Calculated properties

AuCuSe4 in P21/m | r²SCAN | elastic constant (C46): 5.6 GPa
Ba4Rh3NbO12 in R-3m | r²SCAN | states at the Fermi level: 0.084 per eV per atom